First-principles data

Sr2ZrNbO6 (space group Fm-3m) / LAK (remark: doubtful: it includes the strain energy of another functional's geometry) / energy of mixing ΔE_mix (reference states: SrNbO3 and SrZrO3, both in space group Pm-3m) 20.50 meV atom⁻¹